First-principles data

Si–O bond cleavage in SiF3-OSi(OH)3 (a cluster model of SiO2) by OH⁻ in aqueous solution, 6 further explicit waters, etchant at 1 mol/L, associative path
functional: ωB97M-V/SMD//B3LYP-D4
remark: this method missed its lab check; no saddle was found, so a constrained structure stands in for it
Eel(TS6) − Eel(separated reactants) for Si-O cleavage: -128.8 kJ mol⁻¹

a shorted capacitor of tetragonal (P4mm) PbZr0.5Ti0.5O3 (001) between Ni-ended NiAl(001) electrodes, 17 cation planes thick, ending in PbO, ordered alloy, CsCl-type NiAl strained to fit the film, abrupt single-domain model
functional: r²SCAN+rVV10
remark: not checked against measurements
out-of-plane zero-field polarization of the structure at the film center: 79.8 μC/cm2
electric displacement field (D) at the film midplane: 78.6 μC/cm2
relative change in out-of-plane lattice spacing from bulk to film center at the same in-plane lattice: -0.4 %
avg. out-of-plane polar cation–anion offset (bulk): 0.42 Å

clean Mo(110) surface, band of the Mo-O stretch of O bonded to C and three Mo (the higher in wavenumber of 2 such; one mode per cell) at the reacting site before the step OMe* + H* → MeOH (earlier: MeOH dissociates at a bond to H), 1.1 nm² cell
functional: r²SCAN+rVV10
mean bond distance of the stretching bonds: 2.128 Å
bond-parallel Cartesian force constant k∥ between the two bonded atoms: 8.0 eV/Å²
contribution of the assigned motion to the band: 79 %

bilayer of GaSe-type In2SSe (S-In-In-Se from the bottom) on InSe in AbbA CbbC stacking, sites lettered from the bottom, anions in capitals, strained to a common lattice
functional: LDA
remark: not checked against measurements
calculated band gap: 1.06 eV

the reaction Ti(N(CH3)2)2Cl2(g) + 3 SiH2I2(g) → TiSi2(s) + 2 CH3NCH2(g) + SiCl2(g) + H2(g) + 6 HI(g)
functional: rev-vdW-DF2
remark: this method missed its lab check, putting depositions too far uphill
reaction energy (electronic): 7.90 eV
free energy change of the reaction at 200 °C, 1 bar of each gas: 3.57 eV
free energy change of the reaction at 300 °C, 1 bar of each gas: 2.80 eV
free energy change of the reaction at 400 °C, 1 bar of each gas: 2.03 eV

short-circuited TiN(111)/Pca2_1-HfO2(001)/TiN(111) heterostructure with each electrode terminated by its Ti plane, 8 cation planes thick, rock-salt TiN strained to fit the film, abrupt single-domain model, polarization counted from cubic fluorite, with 1/2 O removed and 1/2 F added for each outermost cation at its top interface, polarized away from the top interface
functional: PBEsol on r²SCAN+rVV10 geometries
remark: not checked against measurements; includes any change in the interface's reconstruction
energy change from the stoichiometric interface (relative to O2 and F2 at 0 K, uncorrected): 0.92 eV per O replaced

monoclinic (P21/c) Hf0.5Zr0.5O2 with Ho on 12.5% of the cation sites and compensating vacancies on 3.12% of the O sites, stress-free, one quasi-random Hf14Zr14Ho4O62 cell
functional: HSE06 on r²SCAN+rVV10 geometries
remark: not checked against measurements; 4f levels left out
highest occupied energy level vs. that of the polar Pca2_1 polymorph, aligned on the anions: -0.03 eV
CBM position referenced to the CBM of the polar Pca21 phase, using anion alignment: -0.17 eV

monoclinic ZrO2, Hf_Zr–O_i center, charge -2, atom: Hf with 7 O at 2.04 to 2.33 Å, part of the defect
functional: PBEsol ΔSCF on r²SCAN geometries
remark: such values missed their lab check, which had only other elements; the frozen core may make Hf's shifts 10 to 20% too large
Hf 4f BE shift referenced to the hafnium-on-zirconium defect with charge 0: -0.35 eV

O vacancy near an interface of the HfO2/SiO2/Si(001) stack, 0.8 Å into the amorphous SiO2 from interface 3, the second interface of SiO2 with HfO2, at a site bonded to 2 Hf + 1 Si
functional: HISS
remark: one site in one model; one charge is only metastable; the defect moves or rebonds away from this site; not converged with the cell's size; the same calculation in HSE06 missed its lab check
E(+1/0) − EV, with EV of Si: -0.55 eV

SiCl2N(C(CH3)(NCH(CH3)2))(CH(CH3)2) adsorbed on Ni/Si-terminated NiSi(010) (axes b < a < c)
functional: rev-vdW-DF2
q_Bader(ads): -1.37 e
work-function difference between the surface with and without the adsorbate, one adsorbate per 1.73 nm²: -0.51 eV
highest unscaled harmonic adsorbate frequency ω_max: 3072 cm⁻¹

clean Al(111) surface, band of the skeletal bend at C bonded to Mo and O (mixed with the skeletal bend at Mo bonded to three Al and five C; the highest in wavenumber of 4 such; 3 modes per cell) at the reacting site after the step Mo(CO)6 → Mo(CO)5* + CO*, 1.1 nm² cell
functional: r²SCAN+rVV10
remark: such values missed their lab check in r2SCAN+rVV10; the product may have lower forms
minimum harmonic wavenumber among the band's modes: 574 cm⁻¹
highest harmonic frequency in the band: 602 cm⁻¹

rutile SnO2, Ru_Sn, net spin 3 μB at charge +1 and 2 μB at charge 0
functional: DD-r²SCAN
remark: such values missed their lab check
free-to-bound emission linewidth at 0 K (electron capture in charge state +1): 0.48 eV
emission FWHM at 0 K for hole capture in charge state 0: 0.47 eV

reaction Al(CH3CH(CH2)CH3)Cl* → AlCl* + CH3CH(CH2)CH3* on Al/Cu-terminated θ-CuAl2(101)
functional: rev-vdW-DF2
dTS(Al-C), breaking bond: 2.48 Å
transition-state imaginary-mode wavenumber with immobile slab atoms, sign dropped: 61 cm⁻¹
net charge on the adsorbate at the saddle point (Bader partitioning): -0.22 e
zero-point energy contribution to the forward activation barrier: -0.02 eV

wurtzite AlN (space group #186), C_N–Ge_Al center, charge +1, spin 1/2, about Cs symmetry, nucleus: N with 4 Al at 1.88 to 1.93 Å, 3.09 Å from the atom with the most spin
functional: HSE06
¹⁴N A-tensor eigenvalue of smallest magnitude: 2.77 MHz
¹⁴N HFC principal value Aii (second largest in magnitude): 2.80 MHz
principal ¹⁴N hyperfine coupling constant of largest magnitude: 12.9 MHz
core-polarization contribution to the ¹⁴N isotropic hyperfine coupling constant: -3.23 MHz

ZB GaAs, Sn_Ga–V_As center, charge +1, spin 1/2, about Cs symmetry, nucleus: Ga with 4 As at 2.45 to 2.46 Å, 7.85 Å from the atom with the most spin
functional: DD-PBE0 on HSE06 geometries
remark: this charge is never the stable one
atomic spin population (Voronoi partitioning): 0.025 electrons

SrTiO3/SrZrO3 superlattice (perovskite structure, (110) orientation), 1 and 3 cation planes in turn, stress-free, space group P21, pseudocubic axes a ≤ b
functional: r²SCAN+rVV10
remark: not checked against measurements
a-axis lattice constant: 4.046 Å
b-axis length: 4.047 Å
unit-cell edge length c: 4.083 Å
formula-unit volume: 66.85 Å^3
avg. ∠M–X–M (X = anion linking MX₆ octahedra): 158.4 °
maximum deviation of the cell angles from 90°: 0.2 °